DFT results

formation of MoBr* and O* from MoOBr* on the Mo/N-terminated β-Mo₂N(001) slab | rev-vdW-DF2 (remark: this method puts whole depositions too far uphill) | surface reaction energy ΔE, each adsorbate in its own cell: 1.28 eV
5-coordinated surface site of GaF₃ (01-12), ligand transfer F* + TiCl4 → Cl* + TiFCl3, which hands Cl to a top Ga atom (originally bonded to 5 F), 2.01 nm² cell | rev-vdW-DF2//r²SCAN+rVV10 (remark: not checked against measurements; the ligand ends on another atom) | ΔE_rxn from the most strongly bound state found to the separated products: 1.23 eV
a-InGaZnO₄ surface, OH coverage 6.9 nm⁻², reaction O-H* + O-Ta(NtBu)(NEt2)2* → (O)2Ta(NtBu)(NEt2)* + HNEt2 (later ligand exchange; following O-H* + Ta(NtBu)(NEt2)3 → O-Ta(NtBu)(NEt2)2* + HNEt2; the grafted Ta is bonded to two O of the surface), 1.16 nm² cell | rev-vdW-DF2//r²SCAN+rVV10 (remark: not checked against measurements; one patch of a glass that a learned potential made) | reaction energy ΔEr to the isolated products: 1.14 eV | energy change of reaction up to the adsorbed products: 0.76 eV | desorption energy E_des (gaseous product): 0.38 eV
reaction NH* + O* → OH* + N* on Sc/Si-terminated ScSi(010) (axes c < a < b) | RPBE//rev-vdW-DF2 (remark: not checked against measurements) | surface reaction energy ΔE, each adsorbate in its own cell: 0.14 eV
the reaction CH3OH* → CH3O* + H* on Mo(110) precovered with 6.2 I per nm², 1.12 nm² cell | RPBE//rev-vdW-DF2 (remark: not checked against measurements) | surface reaction energy ΔE, each adsorbate in its own cell: -1.12 eV
bare InP(110), etch step (*Cl)(*PCl)InCl2 → the surface without it + InCl3(g) (InCl3 leaving; once the site has reacted with 3 Cl2), 1.47 nm² cell | HSE06-D3(BJ)//r²SCAN+rVV10 (remark: not checked against measurements; it's only for a move to another site) | ΔE to the adsorbed final state, prior to desorption: 0.00 eV
reaction Hf(MeCp)(NH)* + H* → Hf(NH)* + MeCpH* on Hf/N-terminated HfN(100), MeCpH: 1-methylcyclopentadiene | rev-vdW-DF2 (remark: this method puts whole depositions too far uphill) | surface reaction energy ΔE, each adsorbate in its own cell: 1.71 eV
β-Si₃N₄(0001) functionalized with 6.0 NH₂ and 6.0 NH per square nanometer, reaction N-H* + N-Si(NH2)3* → (N)2Si(NH2)2* + NH3 (condensation; following N-H* + SiCl4 → N-SiCl3* + HCl and then N-SiCl3* + NH3 → N-SiCl2(NH2)* + HCl and then N-SiCl2(NH2)* + NH3 → N-SiCl(NH2)2* + HCl and then N-SiCl(NH2)2* + NH3 → N-Si(NH2)3* + HCl; the grafted Si is bonded to one NH of the surface), 1.50 nm² cell | rev-vdW-DF2//r²SCAN+rVV10 (remark: not checked against measurements) | reaction energy ΔE with the products at infinite separation: 0.54 eV
Ir(CH₂CHCH₂)* → Ir(CH₂CHCH)* + H* on Ir(100) | rev-vdW-DF2 (remark: this method puts whole depositions too far uphill) | surface reaction energy ΔE, each adsorbate in its own cell: -0.29 eV
reaction CH3OH* → CH3* + OH* on Ru(10-15) precovered with 1.2 dmpd per nm², 1.69 nm² cell, dmpd: 2,4-dimethylpentadienyl | rev-vdW-DF2 (remark: not checked against measurements) | surface reaction energy ΔE, each adsorbate in its own cell: -1.18 eV
reaction TiCpCl* → Ti(Cp)* + Cl* on Si/Ti-terminated Ti5Si3(0001) | r²SCAN+rVV10//rev-vdW-DF2 (remark: this method puts whole depositions too far uphill; run without spin, with rev-vdW-DF2's change with spin added; the program warned about an electronic state) | surface reaction energy ΔE, each adsorbate in its own cell: -0.62 eV
the reaction Cu(cyclo[CCHCHCHCH])(P(CH3)3)* → Cu(P(CH3)3)* + cyclo[CCHCHCHCH]* on Al/Cu-terminated θ-CuAl2(101) | RPBE//rev-vdW-DF2 (remark: this method puts whole depositions too far uphill) | surface reaction energy ΔE, each adsorbate in its own cell: -0.37 eV